PBEsol gives K2Li4PSb in Pmm2 a V/N of 24.1 Å3/atom.

r2SCAN predicts that Li2ZnF4 in I4/mmm has a ΔH_f of -2.72 eV atom⁻¹.

PBEsol gives IrN2 in P21/c (+0.75% uniaxial strain along [100]) a computed bandgap of 0.43 eV.

PBEsol gives ZrTi2Os3 in P-3m1 a V/N of 15.3 Å3/atom.

rVV10 gives Sn2S3Te in P-3m1 (+0.5% biaxial strain in the (0001) plane) (remark: without LO-TO splitting) a maximum zone-center phonon frequency (no LO-TO splitting) of 273 cm-1.

mBEEF gives In1 O3 Sb1 in Pna2₁ a V/N of 14.0 Å3/atom.

PBEsol predicts that Sb1 Sc2 Te1 in P4/mmm has a ħω_p,c of 4.235 eV, a ⟨ρλ⟩ (orientational average) of 17.14 10⁻¹⁶ Ω m², an in-plane ρ_0 × λ (⊥ c) of 17.27 10⁻¹⁶ Ω m², a product of resistivity and electron mean free path along the c direction of 16.87 10⁻¹⁶ Ω m², an energy relative to the R3̄m phase of 1.95 meV atom⁻¹ and a Voigt-Reuss-Hill Poisson ratio ν_VRH of 0.269.

r2SCAN gives Ga1 Ir1 Zr4 in I422 an electron-phonon resistivity at 300 K of 109.1 micro-ohm cm.